Computed values

Within DFT (r2SCAN), a neutral missing Se atom (v_Se) (next to 1 Al) in a sheet of indium aluminum selenide (InAlSe3) (calculated in a cell of 45 atoms) (remark: doubtful) is found to have an E_vac − E_VBM of 6.35 eV.

Within optPBE-vdW, the Ir-Nb-Sn compound Ir4NbSn7 (Immm) (short dopant–dopant distance) (remark: doubtful: it includes the strain energy of another functional's geometry) is found to have a pair binding energy (negative = bound) of 0.135 eV.

Within PBEsol+SOC, Mo substituting for Ga in α-AgGaO2 (R-3m) (1 in 7) is found to have a net μ_spin per cell of 2.92 μB, a largest atomic spin magnetic moment of 2.257 μB and a maximum on-site orbital magnetic moment (absolute value) of 0.069 μB.

The (10-10) surface of Y3NiGa3Sn2 (P-62m) (12.4 Å film) was studied in DFT (r2SCAN), where its surface energy equals 0.84 J/m2.

Within DFT (PBEsol), the Mn-Pd-Cu compound Mn2Pd3Cu (P4/mmm) (remark: not the ground state) is found to have a cell volume per atom of 13.9 Å3/atom.

Within DFT (r2SCAN), a neutral missing Ag atom (v_Ag) (14-fold site) in Sr-Ag-Ga compound SrAg8Ga4 (C2/m) (26-atom supercell, referenced to the pure elements) is found to have an E_form of 0.51 eV.

the (11-20) ZrInSeS surface (R3m) (d_slab = 7.2 Å) was studied in optB86b-vdW, where its theoretical electronic band gap equals 0.00 eV.

Within r²SCAN+rVV10, a neutral missing Cu atom (Va_Cu) (next to 4 Al, 2 Cu and 2 V) in V-Cu-Al compound VCu5Al2 (Pmmm) (32-atom supercell, referenced to the pure elements) is found to have an E_form of 0.93 eV.

Within DFT (PBEsol), the (001) surface of CaV2O6 (C2/c) (11.1 Å film) is found to have a CBM depth below vacuum of 4.28 eV.

The (110) surface of Zr-In compound Zr5In3 (Fmmm) (d_slab = 12.7 Å) was studied in hybrid DFT (HSE06) (remark: doubtful: it includes the strain energy of another functional's geometry), where its surface energy equals 1.47 J/m2.

Ba2AgO2F (R-3m) was studied in DFT (r2SCAN), where its Hill shear modulus equals 12.94 GPa, its Hill-averaged Young's modulus equals 35.75 GPa, its elastic stiffness coefficient c11 equals 79.72 GPa, its elastic stiffness coefficient c12 equals 50.57 GPa, its elastic stiffness coefficient c13 equals 39.72 GPa and its elastic stiffness coefficient c33 equals 52.39 GPa.

the (010) MgCu2SiSe3Te surface (Cm) (d_slab = 16.3 Å) was studied in optPBE-vdW, where its CBM depth below vacuum equals 4.22 eV.

Ag substituting for Au (site 3 of 3) in Ca2Au4Zn3Ga (C222) (1 in 12) was studied in DFT (PBEsol), where its energy of substitution equals 0.86 eV.

A neutral P-on-Ga antisite (site 3 of 7) in Ga7AlP7As (Cm) (32-atom cell, from the pure elements) was studied in hybrid DFT (HSE06) (remark: doubtful: it includes the strain energy of another functional's geometry), where its E_form equals 3.31 eV.

The (010) surface of Pd-Ni compound PdNi3 (C2/m) (d_slab = 6.4 Å) was studied in DFT (r2SCAN), where its density of states within about 0.2 eV of the Fermi energy equals 0.912 states/eV per atom, its DOS spin polarization near EF equals -65.17 % and its largest atomic spin magnetic moment equals 1.116 μB.

The (11-20) surface of Ti2InS (R3m) (6.7 Å film) was studied in hybrid DFT (HSE06) (remark: doubtful: it includes the strain energy of another functional's geometry), where its surface energy equals 1.20 J/m2.

Cs5Br3I2 (C2/m) was studied in r²SCAN+D3(BJ)-ATM, where its theoretical largest Eg near the Fermi energy equals 4.496 eV and its theoretical occupied-unoccupied gap equals 4.496 eV.

Within vdW-DF3-opt1, the (110) surface of YScPd2 (Fm-3m) (7.1 Å film) is found to have a work function φ of 3.66 eV.

Zr substituting for Nb in NbIr2Rh (P4/mmm) (1 in 8) was studied in hybrid DFT (HSE06), where its energy of substitution equals -0.74 eV.

the (11-20) CsSrSbBr6 surface (P312) (d_slab = 11.4 Å) was studied in DFT (r2SCAN) (remark: doubtful: the cells may differ in a second way, such as a distortion that only some of them made, so their differences needn't come from the stated change), where its E_vac − E_VBM equals 6.62 eV.

The (100) surface of Fe-Pd compound Fe5Pd7 (C2/m) (d_slab = 13.2 Å) was studied in MEAM (force field), where its surface energy equals 2.16 J/m2.

Within DFT (PBEsol), MgZrO3 (I4/mcm) is found to have a ΔEf of -2.86 eV/atom.

Ca2ScAgTe4 (P2/m) was studied in TPSS, where its ΔEf equals -1.20 eV/atom.

Within DFT (LDA), the (10-10) surface of scandium zirconium oxide (Sc2ZrO) (P63/mmc) (d_slab = 10.9 Å) is found to have a work function φ of 3.12 eV.

Ag on the Au site (Ag_Au) in Sr-Pt-Au compound Sr3Pt7Au2 (C2/m) (1/6 substitution) was studied in DFT (PBEsol), where its density of states within about 0.4 eV of the Fermi energy equals 0.521 states/eV per atom.

yttrium niobium nitride (YNbN2) (P63/mmc) was studied in DFT (PBEsol), where its density of states within about 0.4 eV of the Fermi energy equals 0.035 states/eV per atom.

Within DFT (PBEsol), the (100) surface of cobalt nickel boride (Co2NiB) (I-4) (d_slab = 8.4 Å) is found to have a surface energy of 3.04 J/m2.

Within DFT (PBEsol), a neutral Cd vacancy (next to 3 S and 1 Se) in Cd5ZnS4Se2 (Pmm2) (24-atom cell, from the pure elements) (remark: doubtful) is found to have an E_form of 3.78 eV.

Within hybrid DFT (HSE06), the (101) surface of barium scandium silicide (BaScSi) (P4/nmm) (d_slab = 8.0 Å) (remark: doubtful: it includes the strain energy of another functional's geometry) is found to have a surface energy of 0.87 J/m2.

In on the Hg site (In_Hg) in cubic mercury difluoride (1/16 substitution) was studied in PBEsol+D3(BJ) (remark: doubtful: it includes the strain energy of another functional's geometry), where its energy of substitution equals -4.10 eV.

Within hybrid DFT (HSE06), a neutral Pd vacancy (site 1 of 2) in Ba2Pd6SnSb (C2/m) (30-atom cell) is found to have a density of states within about 0.4 eV of the Fermi energy of 0.331 states/eV per atom.

Within PET-MAD-S 1.6 (machine-learned potential), Ba substituting for Sr in SrAgSi (P63/mmc) (1 in 8) is found to have an energy of substitution of 0.13 eV.